Simulation summary

ruthenium tungsten oxide RuWO4 (I4_1md) / r²SCAN (remark: doubtful: the cell and its end members may not have kept one structure) / energy of mixing ΔE_mix (reference states: RuO2 and WO2, both in space group P42/mnm) -175.2 meV atom⁻¹